Co (space group Fm-3m), B step (close-packed, with a triangular microfacet) on the (111) surface, unreconstructed, one layer high, from the vicinal (775) surface with terraces 13.4 Å wide | r2SCAN+rVV10 on rescaled PBEsol geometries (remark: this method missed its lab check) | step formation energy E_step per unit cell along the step: 441 meV | step energy per unit length: 178.1 meV/Å